r²SCAN predicts that Hf₄Ir₂Rh in R-3m, no. 166 has an interband ε2 at 3 eV of 10 and an interband ε2 at 5 eV of 14. r²SCAN gives BC₃K₂N₃ in Fdd2, no. 43 an average Bader charge of K of 0.87 e, an average Bader charge of B of 1.73 e, an average Bader charge of C of 0.32 e and an average Bader charge of N of -1.48 e. r²SCAN gives CuGeNiSr in R3m, no. 160 an enthalpy of formation of -0.35 eV atom⁻¹. r²SCAN gives Sc4GaS3 in I4/mmm an atomic volume of 18.5 Å3/atom. r²SCAN gives Y4O(NO3)(OH)9 in P21 a shear modulus μ of 36.3 GPa, a Young's modulus of elasticity of 92.9 GPa, a Poisson's ratio of 0.28, a mass per unit volume of 3.57 g/cm3, a bulk modulus of elasticity of 69.9 GPa and a universal anisotropy index A^U of 0.06. r2SCAN+rVV10 gives AuBr₆Cs₂Pd in I4/mmm, no. 139 an atomic volume of 30.2 Å3/atom. r²SCAN predicts that BCa₃O₃P in P6₃/mmc, no. 194 has a theoretical minimum direct band gap of 2.98 eV. r2SCAN+rVV10 predicts that BrCsN in P-3m1, no. 164 has an electron eff. mass (ab plane) of 6.1 mₑ and an electron effective mass along the c axis of 20 mₑ. r2SCAN+rVV10 gives At₆Cs₂LiSc in Fm-3m, no. 225 an energy above the hull (EAH) of 19 meV/atom, a mass per unit volume of 6.09 g/cm3 and a formation energy E_f calculated with spin–orbit coupling (SOC) of -1.219 eV atom⁻¹. r2SCAN+rVV10 predicts that Sb3Te in R-3m has a 450 nm reflectance of 91 %, a 550 nm reflectance of 92 %, a 633 nm reflectance of 92 % and a 650 nm reflectance of 91 %. r²SCAN gives Fe2Rh5Ge in Pbam an electron occupation of the 4p subshell per germanium atom of 2.8 and a barycentre of the filled part of the Ge 4p band referenced to the Fermi energy of -4.63 eV. r²SCAN predicts that CNP₂Zr₄ in P-3m1, no. 164 has a closest Zr–N contact distance of 2.34 Å, a closest Zr–C contact distance of 2.36 Å and a closest Zr–P contact distance of 2.65 Å. r²SCAN gives CuLaSi in I4₁md, no. 109 an interband ε2 at 3 eV of 11 and an interband ε2 at 5 eV of 8.9. r²SCAN predicts that CaZn2(O2)(PO4)2 in Pbcn has a calcium electric field gradient (Vzz) of 3.08 ×10²¹ V/m², an EFG asymmetry parameter η at the Ca site of 0.74, an absolute value of eQV_zz/h at the calcium nucleus of 3.04 MHz, a highest NQR transition frequency for Ca of 0.613 MHz, a zinc electric field gradient (Vzz) of -3.37 ×10²¹ V/m² and an EFG asymmetry parameter η at the Zn site of 0.67. r2SCAN+rVV10 gives As₆In₂Sr₅ in Pbam, no. 55 a theoretical energy band gap of 0.42 eV. r²SCAN gives InIrSe₃ in C2/m, no. 12 an occupied Se 4p band center relative to the valence band maximum of -3.64 eV. r2SCAN+rVV10 predicts that At₃H₂K₃ in P-1, no. 2 has a theoretical energy band gap of 3.88 eV. r²SCAN predicts that InPu₂Tc in P4/mmm, no. 123 has a DOS(EF) (with SOC) of 1.15 per eV per atom. r²SCAN gives SrAgP in I41md an average Bader charge of Sr of 1.45 e, an average Bader charge of Ag of -0.25 e and an average Bader charge of P of -1.21 e. r²SCAN gives Sr2Pd3AgAl4 in P-4m2 an interband ε2 at 3 eV of 4.0 and an interband ε2 at 5 eV of 4.6. r²SCAN gives the 193Ir Mössbauer resonance in Ca₂Ge₄IrPt in Amm2, no. 38 an Ir isomer shift relative to Ir metal of 0.11 mm/s. r²SCAN predicts that YPt3Sb in I4mm has an electron occupation of the 5p subshell per antimony atom of 3.4 and a barycentre of the filled part of the Sb 5p band referenced to the Fermi energy of -4.56 eV. r²SCAN predicts that Y3Au2In4 in C2/m has an atomic volume of 24.1 Å3/atom. r²SCAN predicts that Ca₄NPd in C2/c, no. 15 has an elastic constant C11 of 78.0 GPa, an elastic constant C12 of 20.7 GPa, an elastic constant C13 of 39.2 GPa, an elastic constant C22 of 63.3 GPa, an elastic constant C23 of 23.0 GPa and an elastic constant C33 of 74.1 GPa.